DFT results

formula	symmetry	case	theory	result
Fe₅B₂	C2/c	-	DFT-PBEsol	DOS within ~0.4 eV of E_F 0.830 states/eV per atom; near-E_F spin polarization -12.54 %; shear modulus (VRH average) 112.4 GPa; VRH Young's modulus 289.8 GPa; maximum atom-resolved spin moment 2.146 Bohr magnetons; Voigt-Reuss-Hill Poisson ratio ν_VRH 0.289
Lu₈AsP₃Sb₄	I4/mmm	in the Sc₈AsP₃Sb₄ lattice	PBEsol+SOC	DOS within ~0.4 eV of E_F 0.141 states/eV per atom
MnIr	P4/mmm	-	rMS-RPBEl	DOS within ~0.4 eV of E_F 0.981 states/eV per atom; maximum atom-resolved spin moment 2.735 Bohr magnetons
Al₉PdAg₅	R3	biaxially strained by +3.6% in the (101̄0) plane	DFT-HSE06	DOS within ~0.4 eV of E_F 0.255 states/eV per atom